Calculated properties

compound  system  method  remark  result
polar orthorhombic Hf0.5Zr0.5O2 (space group 29) with cation-site La at 6.25% and compensating O vacancies on 1.56% of the O sublattice  (001) film at -2% biaxial strain, one quasi-random Hf15Zr15La2O63 cell, single domain, axis 1 the long one and 3 along the polarization as counted from fluorite  PBEsol  not checked against measurements; functionals disagree widely  piezoelectric coefficient e33 -0.92 C/m2
wurtzite GaN with Sc on 16.7% of the cation sites  (0001) film at -3% biaxial strain, one quasi-random Ga40Sc8N48 cell, single domain  LDA  not checked against measurements  piezoelectric coefficient e33 0.59 C/m2; piezoelectric coefficient e31 -0.69 C/m2; piezoelectric coefficient e15 -0.49 C/m2; thin-film piezoelectric stress constant e31,f (clamped) -0.89 C/m2
wurtzite Al0.75Sc0.25N with La on 2.08% of the cation sites  stress-free, one quasi-random Al35Sc12LaN48 cell, single domain  HSE06  not checked against measurements  piezoelectric coefficient e33 2.23 C/m2; piezoelectric coefficient e31 -0.69 C/m2; piezoelectric coefficient e15 -0.33 C/m2; thin-film piezoelectric stress constant e31,f (clamped) -1.83 C/m2
polar orthorhombic (Pca21) Hf0.5Zr0.5O2 with Al on 6.25% of the cation sites and Ta on 6.25% of the cation sites  stress-free, one quasi-random Hf14Zr14Al2Ta2O64 cell, single domain, axis 1 the long one and 3 along the polarization as counted from fluorite  HSE06  not checked against measurements  piezoelectric coefficient e33 -1.73 C/m2; piezoelectric coefficient e31 -3.01 C/m2; piezoelectric coefficient e32 -1.83 C/m2; piezoelectric coefficient e15 -0.57 C/m2; piezoelectric coefficient e24 0.65 C/m2
polar orthorhombic Hf0.5Zr0.5O2 (space group 29) with cation-site Gd at 12.5% and compensating O vacancies on 3.12% of the O sublattice  (001) film at -2% biaxial strain, one quasi-random Hf14Zr14Gd4O62 cell, single domain, axis 1 the long one and 3 along the polarization as counted from fluorite  r2SCAN+rVV10  not checked against measurements  piezoelectric coefficient e33 -0.46 C/m2; piezoelectric coefficient e31 0.14 C/m2; piezoelectric coefficient e32 -1.41 C/m2; piezoelectric coefficient e15 0.35 C/m2; piezoelectric coefficient e24 0.85 C/m2
polar orthorhombic (Pca21) Hf0.5Zr0.5O2 with Ta on 3.12% of the cation sites and N on 1.56% of the anion sites  stress-free, one quasi-random Zr16Hf15TaO63N cell, single domain, axis 1 the long one and 3 along the polarization as counted from fluorite  PBEsol  not checked against measurements  piezoelectric coefficient e33 -1.40 C/m2; piezoelectric coefficient e31 -1.65 C/m2; piezoelectric coefficient e32 -1.61 C/m2; piezoelectric coefficient e15 -0.28 C/m2; piezoelectric coefficient e24 0.76 C/m2
wurtzite-type ZnO  (0001) film at +1% biaxial strain, single domain  r2SCAN+rVV10  not checked against measurements  piezoelectric coefficient e33 1.47 C/m2; piezoelectric coefficient e31 -0.60 C/m2; piezoelectric coefficient e15 -0.49 C/m2; thin-film piezoelectric stress constant e31,f (clamped) -1.42 C/m2
polar orthorhombic (Pca21) Hf0.5Zr0.5O2 with Sr on 3.12% of the cation sites and compensating vacancies on 1.56% of the O sites  (001) film at -3% biaxial strain, one quasi-random Zr16Hf15SrO63 cell, single domain, axis 1 the long one and 3 along the polarization as counted from fluorite  r2SCAN  not checked against measurements; functionals disagree widely  piezoelectric coefficient e33 -0.43 C/m2